Calculated properties

crystal & symmetry & functional & electron band mass [m_0] \\
\hline
orthorhombic P₄ON₆ & Pnnm & DFT-r2SCAN & 0.67 \\
monoclinic Y₂Zr₂O₇ & C2/m & DFT-r2SCAN & 0.52 \\